DFT results

Q: What does MACE-MPA-0 (machine-learned potential) give for a (100) slab of RhNiAs in P4/nmm (8.9 Å thick layer)?
A: The surface energy is 1.34 J/m².

Task: estimate the vdW-DF-C09 result for a (101̄1) slab of ferric oxide in R3̄c (7.8 Å thick layer) (remark: doubtful: it includes the strain energy of another functional's geometry).
Answer: surface energy 2.08 J/m²
Experimentally, Fe2O3 (haematite, R-3c) has a mean surface energy of 1.357 J/m² (surface free energy in vacuo).